Calculated properties

| crystal | symmetry | case | theory | remark | basal-plane resistivity due to electron-phonon scattering at 300 K [μΩ cm] | 300 K lattice-scattering resistivity along c [μΩ cm] | electron-phonon mass enhancement parameter λ | electronic mean free path at T = 300 K [nm] |
|---|---|---|---|---|---|---|---|---|
| CoAuIn3 | P3m1 | at 9 GPa | r2SCAN | - | 6.808 | 13.74 | 0.131 | 23.83 |
| Sc2Te | P63/mmc | - | PBEsol | doubtful | 118.1 | 128.5 | 0.610 | 1.475 |
| ZrPd2Zn | P63/mmc | - | r2SCAN | - | 21.43 | 21.60 | 0.364 | 6.615 |
| Ta2Zr2MoP5 | P-6m2 | - | r2SCAN | - | 58.38 | 582.4 | 0.486 | 2.693 |
| TiTa3V2N6 | R32 | cell parameters taken from TiTa3Nb2N6 | r2SCAN | - | 103.6 | 49.06 | 0.378 | 3.155 |
| LaPtZnAl2 | I4mm | - | r2SCAN | - | 18.85 | 34.36 | 0.435 | 6.738 |
| HfGaS | P4/nmm | - | r2SCAN | - | 16.09 | 271.6 | 0.502 | 8.449 |
| ordered W2.5Mo0.5Al | P-4m2 | - | r2SCAN | - | 23.52 | 21.30 | 0.412 | 6.074 |
| Y3Mg2Al | P4/mmm | cell parameters taken from Y3Ag2Al | r2SCAN | - | 75.20 | 81.45 | 0.601 | 2.898 |
| Au2AgCu | P4/mmm | - | r2SCAN | - | 2.597 | 3.618 | 0.189 | 32.07 |
| HfCuSn | P4/nmm | - | r2SCAN | - | 21.71 | 31.12 | 0.431 | 7.150 |
| Hf2PdAg3 | P4mm | - | r2SCAN | - | 31.04 | 95.63 | 0.395 | 7.156 |
| TaV3Zn2C2 | P3m1 | - | r2SCAN | doubtful | 109.3 | 131.7 | 0.663 | 4.095 |
| Rh2InSn | P4/mmm | - | r2SCAN | - | 28.65 | 15.56 | 0.676 | 6.536 |
| TiGaAl2 | I4/mmm | cell parameters taken from ZrGaAl2 | PBEsol | - | 12.95 | 15.91 | 0.214 | 11.48 |
| WAl | P4/nmm | - | PBEsol | - | 12.02 | 29.96 | 0.291 | 9.869 |
| Zn3Cu | P63/mmc | - | r2SCAN | - | 3.949 | 3.701 | 0.286 | 22.53 |
| Si5C | P3m1 | - | PBEsol | doubtful | 72.05 | 159.5 | 0.350 | 6.473 |
| SrTaN2 | R-3m | - | r2SCAN | - | 50.28 | 73.53 | 1.082 | 2.279 |
| MoP | P-6m2 | - | PBEsol | - | 11.41 | 8.332 | 0.268 | 11.23 |
| Cu2SnGaP4 | I-4 | - | r2SCAN | - | 33.47 | 25.91 | 0.542 | 7.398 |
| CaLuS2 | R-3m | - | r2SCAN | - | 17.81 | 23.67 | 0.332 | 8.578 |
| Nb3Mo3IrAl | R3 | - | PBEsol | doubtful | 231.2 | 213.6 | 1.985 | 0.769 |
| MgScCuPt | P4mm | - | PBEsol | - | 15.11 | 13.78 | 0.408 | 6.903 |
| TaIr2In | I4/mmm | - | r2SCAN | - | 57.40 | 10.17 | 0.173 | 18.61 |
| MgZrZn | P4/nmm | - | r2SCAN | - | 23.61 | 70.96 | 0.540 | 6.714 |
| Nb2Cu | P4/nmm | - | r2SCAN | - | 23.45 | 33.14 | 0.630 | 5.004 |
| BaRhNiGa2 | I-4m2 | - | r2SCAN | - | 31.41 | 21.44 | 0.345 | 7.307 |
| SrZn2InSi | I4mm | - | r2SCAN | - | 14.20 | 44.39 | 0.324 | 12.79 |
| V4GaAlN2 | P-6m2 | - | r2SCAN | - | 23.14 | 62.59 | 0.520 | 4.230 |
| Y2Al2Se | R-3m | cell parameters taken from Y2Ga2Se | r2SCAN | - | 37.24 | 35.39 | 0.296 | 8.670 |
| LaTaSi | P4/nmm | - | r2SCAN | - | 34.65 | 79.16 | 0.370 | 5.939 |